DFT results

With rev-vdW-DF2, we obtain for the sublimation 1/2 Ca2(iPr-guan)4(s) → CaC18H40N6(g) (molecular crystal, space group P-1, 2 formula units per primitive cell, hypothetical packing copied from the Sr analogue) (remark: this method missed its lab check on differences between like compounds; this functional's sublimation energies depend on the pseudopotentials) a static sublimation energy without vibrational contributions of 186.3 kJ/mol and an enthalpy of sublimation at 298 K, estimated as the static sublimation energy minus 2RT of 181.3 kJ/mol.
With r²SCAN-D4//rev-vdW-DF2, we obtain for solid Y(C12H24N3)3 (C12H24N3 has SMILES CC(C)N=C([N-]C(C)C)N1CCCCC1) (molecular crystal, space group P-1, 2 formula units per primitive cell, hypothetical packing copied from the Ce analogue) (remark: the same calculation in rev-vdW-DF2 missed its lab check on differences between like compounds) a static sublimation energy without vibrational contributions of 157.3 kJ/mol, an enthalpy of sublimation at 298 K, estimated as the static sublimation energy minus 2RT of 152.3 kJ/mol and a D4 vdW part of the vibrationless sublimation energy of 121.0 kJ/mol.